DFT results

Pd_1 on bare monoclinic HfO<sub>2</sub>(-111) by PBEsol (remark: the same calculation in r2SCAN+rVV10 missed its lab check on barriers) -> hopping diffusion barrier in the easiest direction 0.647 eV
P monomer on monolayer MoTe<sub>2</sub> by HSE06//r2SCAN+rVV10 (remark: the same calculation in r2SCAN+rVV10 missed its lab check on barriers) -> hopping diffusion barrier in the easiest direction 0.267 eV
single Mg adatom on Si(100)-(2×1):Cl (1 Cl per Si dimer atom) by r2SCAN+rVV10 (remark: this method missed its lab check on barriers; the adatom is metastable, as it's lower once it enters or rearranges the surface; it may sink or react before it hops; may depend on the cell and k-mesh) -> hopping diffusion barrier in the easiest direction 0.912 eV
isolated Pb adatom on Cu(111) by RPBE (remark: the same calculation in r2SCAN+rVV10 missed its lab check on barriers) -> hopping diffusion barrier in the easiest direction 0.037 eV
isolated Bi adatom on H-covered Ru(0001) (1 ML H, fcc sites) by rev-vdW-DF2 (remark: the same calculation in r2SCAN+rVV10 missed its lab check on barriers) -> hopping diffusion barrier in the easiest direction 0.928 eV
single adsorbed Al atom on Al(111) surface-alloyed with Pd to 25% of the top layer by RPBE (remark: not checked against measurements; the added element's arrangement is assumed) -> hopping diffusion barrier in the easiest direction 0.513 eV, barrier for exchange with a surface atom 0.341 eV
isolated Hf adatom on W(211) by RPBE (remark: the same calculation in r2SCAN+rVV10 missed its lab check on barriers) -> hopping diffusion barrier in the easiest direction 0.565 eV, hopping diffusion barrier in the second easiest direction 2.628 eV, barrier for exchange with a surface atom 2.119 eV
one Mo atom adsorbed on the Pt(111) slab with an applied equibiaxial tensile strain of 1.5% by PBEsol (remark: not checked against measurements) -> hopping diffusion barrier in the easiest direction 0.563 eV, barrier for exchange with a surface atom 0.961 eV
isolated Cr adatom on Ag(100) by PBEsol (remark: the same calculation in r2SCAN+rVV10 missed its lab check on barriers) -> hopping diffusion barrier in the easiest direction 0.543 eV, barrier for exchange with a surface atom 0.661 eV
isolated Si adatom on Ni(100) by RPBE (remark: the same calculation in r2SCAN+rVV10 missed its lab check on barriers) -> hopping diffusion barrier in the easiest direction 0.976 eV, barrier for exchange with a surface atom 0.696 eV
single-atom S on monolayer h-BN by r2SCAN+rVV10 (remark: this method missed its lab check on barriers; assumes that the spin changes freely along the path) -> hopping diffusion barrier in the easiest direction 0.540 eV
one W adatom on monolayer WS<sub>2</sub> stretched biaxially by 1.5% by PBEsol (remark: the same calculation in r2SCAN+rVV10 missed its lab check on barriers; a closer site of lower spin may have been missed; the adatom is metastable, as it's lower once it enters or rearranges the surface) -> hopping diffusion barrier in the easiest direction 0.627 eV
a single Pt adatom on bare ZrN(100) by rev-vdW-DF2 (remark: the same calculation in r2SCAN+rVV10 missed its lab check on barriers; the program warned about an electronic state) -> hopping diffusion barrier in the easiest direction 0.210 eV
one Ga atom on the otherwise adsorbate-free, distorted (100) surface of cubic TaN by r2SCAN+rVV10 (remark: this method missed its lab check on barriers; the slab's magnetism may be an artefact; a soft, vacancy-free slab, unlike the real crystal) -> hopping diffusion barrier in the easiest direction 0.457 eV, hopping diffusion barrier in the second easiest direction 0.562 eV
single Sb atom adsorbed on clean orthorhombic NiSi(010) (Pnma axes, b shortest) by RPBE (remark: the same calculation in r2SCAN+rVV10 missed its lab check on barriers; probably depends on the cell's size; the thin slab distorts; the surface is metastable, as it has a lower form) -> hopping diffusion barrier in the easiest direction 0.459 eV, hopping diffusion barrier in the second easiest direction 0.677 eV
one Mn atom adsorbed on the Mo(110) slab with an applied equibiaxial tensile strain of 3% by r2SCAN+rVV10 (remark: not checked against measurements) -> hopping diffusion barrier in the easiest direction 0.270 eV
single Pd atom adsorbed on clean AlN(10-10) by PBEsol (remark: the same calculation in r2SCAN+rVV10 missed its lab check on barriers) -> hopping diffusion barrier in the easiest direction 0.443 eV, hopping diffusion barrier in the second easiest direction 0.847 eV
F/WC(0001) (W-terminated, clean), single adatom by RPBE (remark: the same calculation in r2SCAN+rVV10 missed its lab check on barriers) -> hopping diffusion barrier in the easiest direction 0.389 eV
single Pd atom adsorbed on clean InP(110) by HSE06//r2SCAN+rVV10 (remark: the same calculation in r2SCAN+rVV10 missed its lab check on barriers; the adatom is metastable, as it's lower once it enters or rearranges the surface; it may sink or react before it hops; it lies within the top layers, so is no ordinary adatom) -> hopping diffusion barrier in the easiest direction 0.150 eV, hopping diffusion barrier in the second easiest direction 0.652 eV
a single Ag adatom on Rh(100) by r2SCAN+rVV10 (remark: this method missed its lab check on barriers; the program warned about an electronic state) -> hopping diffusion barrier in the easiest direction 0.480 eV
single W atom adsorbed on Ti(0001) at a biaxial strain of −3% by RPBE (remark: not checked against measurements; functionals disagree on its spin; the clean slab's structure differs between functionals) -> hopping diffusion barrier in the easiest direction 0.168 eV
a single Ni adatom on bare β-Si3N4(0001) by r2SCAN+rVV10 (remark: this method missed its lab check on barriers; functionals disagree on its spin; the surface is metastable, as it has a lower form) -> hopping diffusion barrier in the easiest direction 1.362 eV
a single Sn adatom on bare GaN(10-10) by HSE06//r2SCAN+rVV10 (remark: the same calculation in r2SCAN+rVV10 missed its lab check on barriers; assumes that the spin changes freely along the path) -> hopping diffusion barrier in the easiest direction 0.548 eV
single rhodium adatom supported on monolayer SnS<sub>2</sub> in the 1T phase by r2SCAN+rVV10 (remark: this method missed its lab check on barriers) -> hopping diffusion barrier in the easiest direction 1.697 eV
isolated Zr adatom on Re(0001) by PBEsol (remark: the same calculation in r2SCAN+rVV10 missed its lab check on barriers) -> hopping diffusion barrier in the easiest direction 0.222 eV
Ga/TiN(111) (Ti-terminated, clean), single adatom by r2SCAN+rVV10 (remark: this method missed its lab check on barriers; the program warned about an electronic state; the slab's magnetism may be an artefact) -> hopping diffusion barrier in the easiest direction 0.188 eV
isolated Y adatom on Zn(0001) by PBEsol (remark: the same calculation in r2SCAN+rVV10 missed its lab check on barriers) -> hopping diffusion barrier in the easiest direction 0.545 eV
single Fe atom adsorbed on clean NiAl(110) by r2SCAN+rVV10 (remark: this method missed its lab check on barriers) -> hopping diffusion barrier in the easiest direction 0.466 eV, hopping diffusion barrier in the second easiest direction 0.594 eV
one Ru adatom on monolayer WSe<sub>2</sub> stretched biaxially by 3% by HSE06//r2SCAN+rVV10 (remark: the same calculation in r2SCAN+rVV10 missed its lab check on barriers) -> hopping diffusion barrier in the easiest direction 1.040 eV
a single Na adatom on monolayer 1T-ZrS2 by HSE06//r2SCAN+rVV10 (remark: the same calculation in r2SCAN+rVV10 missed its lab check on barriers; the program warned about an electronic state; may depend on the cell and k-mesh) -> hopping diffusion barrier in the easiest direction 0.135 eV
single Zn adatom on 4H-SiC(0001), with one H on each top Si atom by r2SCAN+rVV10 (remark: this method missed its lab check on barriers; a barrier under about 0.01 eV isn't resolved) -> hopping diffusion barrier in the easiest direction 0.003 eV
one Ag atom adsorbed on the Ir(111) slab with an applied equibiaxial tensile strain of 1.5% by r2SCAN+rVV10 (remark: not checked against measurements; the program warned about an electronic state) -> hopping diffusion barrier in the easiest direction 0.120 eV